K6OBr4 (R-3c) | r2SCAN+rVV10 | VB1–VB2 splitting 0.00 eV